At the r2SCAN+U+rVV10 level, MnInF3 (100) (P-1, triclinic) (top layer In, then F) shows a surface energy of 0.28 J/m2. At the r2SCAN+rVV10 level, Cd3BeTe4 (001) (I-42m, tetragonal) (top layer a half layer of Cd, then 2 Te, from the bulk band edges) shows an ionization potential of 5.19 eV. According to DFT-HSE06, calcium diffusing interstitially in SnO2 (P42/mnm, tetragonal) (rutile, q = +2) has a migration barrier (along [0 0 1]) of 0.23 eV. According to r2SCAN with HSE06 band edges, tin replacing indium in In2MoO6 (P42/mnm, tetragonal) (remark: further charges may be stable; Its formation energy is below zero at every Fermi level, so either the crystal takes up this defect in bulk, or a competing phase that would limit it isn't listed) has a zero phonon line (hole capture at charge 0) of 1.98 eV, a relaxation energy (hole capture at charge 0) of 0.59 eV, a mean phonon energy (hole capture at charge 0) of 74 meV, a lower bound on the Huang Rhys factor (hole capture at charge 0) of 8.0, a classical barrier to nonradiative capture (hole capture at charge 0) of 0.81 eV and an emission peak if radiative (hole capture at charge 0) of 1.39 eV. At the DFT-HSE06 level, a random solid solution of Si0.745Ge0.255 (Fd-3m, cubic) shows a calculated band gap of 1.09 eV. At the DFT-HSE06 level, Li on Cd's site in Ag2CdGeS4 (Pmn21) shows a transition level above valence band (0/-1) of 0.11 eV and a transition level below conduction band (0/-1) of 1.65 eV. According to r2SCAN+rVV10 with HSE06 band edges, a phosphorus monovacancy in AgIn2PSe2 (I-4m2, tetragonal) (at the defect's most favorable μ limit) (remark: further charges may be stable) has a formation energy with Fermi level at valence band top (charge +1) of 1.80 eV, a formation energy with Fermi level at valence band top (charge -1) of 3.31 eV, a formation energy with Fermi level at valence band top (charge -2) of 4.50 eV and a formation energy with Fermi level at valence band top (charge -3) of 5.97 eV. At the r2SCAN+rVV10 level, AgMg2InSe4 (I-42m, tetragonal) shows a formation energy of -0.97 eV/atom.